Simulation summary

| formula | space group | method | ε(0) | experiment |
|---|---|---|---|---|
| RbN3 | C2/m | r²SCAN | 5.7 | - |
| CaHf(BO3)2 | R-3 | r²SCAN | 10.7 | - |
| TlSbO2 | C2/c | r2SCAN+rVV10 | 14.7 | - |
| BaLa2O4 | Fd-3m | r²SCAN | 18.3 | - |
| FrLaO2 | P4/nmm | HSE06 | 14.1 | - |
| CuPaCl6 | R-3 | r²SCAN | 9.7 | - |
| K4ZnP2 | R-3m | r2SCAN+rVV10 | 7.6 | - |
| Rb2KTlCl4 | R-3m | r2SCAN+rVV10 | 11.0 | - |
| BaRe2O8 | I-4 | r²SCAN | 5.7 | - |
| Cs3InGe3Cl12 | R3m | r2SCAN+rVV10 | 11.6 | - |
| KTbCr2O8 | P212121 | r²SCAN | 10.1 | - |
| CsPbClF2 | I4mm | r2SCAN+rVV10 | 14.6 | - |
| hexagonal La2O2S | P-3m1 | HSE06 | 15.5 | - |
| Li2CO3 | Cmc21 | r²SCAN | 5.3 | Li2CO3 (C2/c): static permittivity 4.9 (291 K, at 0.2 MHz) |
| Cu2BeI4 | I-42m | r2SCAN+rVV10 | 6.2 | - |
| Cs3Nb(O2)4 | I-42m | r²SCAN | 8.2 | - |
| BiSI | Pnma | r2SCAN+rVV10 | 23.4 | - |
| KAlSi2O6 | P1 | r²SCAN | 5.3 | KAlSi2O6 (leucite, I41/a): static permittivity 7.13 (above 1 MHz) |
| wolframite-type ScTaO4 | P2/c | r²SCAN | 22.3 | - |
| wollastonite (CaSiO3) | P-1 | r²SCAN | 7.0 | static permittivity 6.17 (wollastonite, 293 K) |
| ScOI | Pmmn | r2SCAN+D4 | 9.4 | - |
| monoclinic wolframite ScNbO4 | - | r²SCAN | 25.1 | - |
| Ho2ZnTiO6 | P21/c | r²SCAN | 28.8 | - |
| KCO2(NO3) | P1 | r²SCAN | 4.0 | - |